Simulation summary

| Compound | Symmetry | Case | Functional | Frequency at which the normalised accumulated lattice thermal conductivity for 100 nm crystallites reaches 50% [1/cm] | Frequency at which the normalised accumulated lattice thermal conductivity for 100 nm crystallites reaches 90% [1/cm] |
|---|---|---|---|---|---|
| Gd2W3O12 | C2/c | at 300 K | r2SCAN meta-GGA | 49 | 308 |
| B₂AsP | #122 | at T = 300 K | r2SCAN meta-GGA | 172 | 307 |